* Pb2InTaO6 (P4/mmm): r2SCAN E_form -2.03 eV per atom
* Cs2RuClBr5 (I4mm): OFR2 mean atomic volume 31.8 Å3/atom
* Mg2Cd4TeSSe4 (C2/m, monoclinic): r2SCAN (remark: doubtful: the gap is so narrow that the bands may be crossed or inverted) calculated band-gap energy 0.07 eV
* InGa4N4Sb (Cm, monoclinic): r2SCAN N–neighbour distance averaged over the 4 closest atoms 2.049 Å